formula; case; method; Bader charge of N (ground state) [e]; Bader charge of N (with the core hole, counting its charge) [e]
(0001)-oriented β-Si3N4 with surface concentrations of 6.0 × 10¹⁴ NH2/cm² and 6.0 × 10¹⁴ NH/cm²; "surface N atom (bonded to 2 H and Si, and to Ti of the adsorbate; donating 2 H bonds to N; level with the adsorbate-free surface's top heavy atom) beside intact adsorbed TiBr4, surface coverage 0.67 nm⁻²"; r2SCAN on r2SCAN+rVV10 geometries; -1.65; -1.49